Calculated properties

| crystal | case | theory | Hf-O Wiberg bond order (bond to the leaving group) | intrinsic atomic orbital charge on the central Hf [e] | intrinsic atomic orbital charge on the leaving O [e] |
|---|---|---|---|---|---|
| third TS in the aqueous-phase Hf-O bond cleavage of Hf(OH)F2-OHf(OH)3 (a cluster model of HfO2) by H2O2 without breaking its O-O bond | 3 further explicit waters, etchant at 1 mol/L, a path on which the metal first binds the new group; at this point: Hf-O breaks | ωB97M-V/SMD//B3LYP-D4 | 0.07 | 1.83 | -0.84 |
| intermediate formed during F⁻-induced Hf–O scission of the HfO2 model cluster HfF3-OHf(OH)3 in water | 3 further explicit waters, etchant at 1 mol/L, a path on which the metal first binds the new group; at this point: with the bond whole and a new group other than water on the metal | ωB97M-V/SMD//B3LYP-D4 | 0.45 | 1.84 | -0.83 |